Calculated properties

Compound; System; Theory; S–N distance (center to ligand) [angstrom]; θ(N–S–N) [deg]
gaseous S(NHMe)(NEtMe); name: (ethylmethylamido)(methylamido)sulfur; ωB97X-D3(BJ); 1.674; 110